DFT results

When CSe2 [Cmce] is calculated with HISS, the electron effective mass is 1.39 m_e. When InSiS3 [P-31m] (uniaxially strained by +3% along [1-100]) is calculated with r²SCAN+D3(BJ), the calculated smallest direct gap is 2.277 eV.